Simulation summary

At the r2SCANh level, Na3NbS2Se2 (space group Fmm2) shows a volume of 24 Å^3/atom.

At the PET-OMat-S (machine-learned potential) level, Nb3Ni2 (space group I4/mmm) shows a volume of 15 Å^3/atom.

According to PET-OMat-S+D3(BJ) (machine-learned potential), Hg4TeSe3 (space group Pm) has a volume of 29 Å^3/atom.

According to PET-OMAD-S (machine-learned potential), GaBNP (space group Pmc2_1) has a volume of 12 Å^3/atom.

At the EAM (force field) level, Ti2AgAl3 (space group Cmmm) (+0.75% biaxial strain in the (010) plane) (remark: doubtful: it relaxed to a cell whose proportions differ from the given one's by over 8%) shows a volume of 18 Å^3/atom.

At the rVV10 level, Cu2CrS4 (space group P-42m) (+1% biaxial strain in the (001) plane) shows a volume of 21 Å^3/atom.

At the r2SCAN level, Mg3CdTe4 (space group P-43m) shows a volume of 34 Å^3/atom.

According to HSE06+D3(BJ), Tl2O2ClI (space group Pmm2) (ε_biax = +3.6% in the (001) plane) has a volume of 23 Å^3/atom.